Calculations on Sn2Ga3PtY3 in P-62m, No. 189 with MACE-MPA-0 (machine-learned potential) yield an elastic stiffness c44 of 42.95 GPa, a Poisson's ratio νH in the Hill approximation of 0.328, a polycrystalline P-wave velocity of 3.762 km/s, a transverse wave speed cT in a polycrystalline solid of 1.902 km/s and a ΘD (elastic) of 224.4 K.

Calculations on RhCr in P4/mmm, No. 123 with MACE-MPA-0 (machine-learned potential) yield an elastic stiffness c44 of 151.5 GPa, a Poisson's ratio νH in the Hill approximation of 0.223, a polycrystalline P-wave velocity of 6.031 km/s, a transverse wave speed cT in a polycrystalline solid of 3.603 km/s and a ΘD (elastic) of 501.2 K.